Within PBEsol, tetragonal MgYPtGe2 (No. 119) is found to have a wavenumber of the lowest-lying optical phonon at the Brillouin zone centre (negative if imaginary) of 81.44 cm⁻¹.